* Si, complex of substitutional Au and an interstitial H atom, charge +1, spin 1/2, about C1 symmetry, nucleus: Au with 1 H at 1.73 Å and 4 Si at 2.36 to 2.60 Å, part of the defect, 2.49 Å from the atom with the most spin: PBEsol on HSE06 geometries net spin within the atom's Voronoi cell 0.119 electrons